Simulation summary

With r2SCAN+D3(BJ), we obtain for orthorhombic CTe2 [Pbcn, no. 60] a cell volume per atom of 34.9 A^3/atom.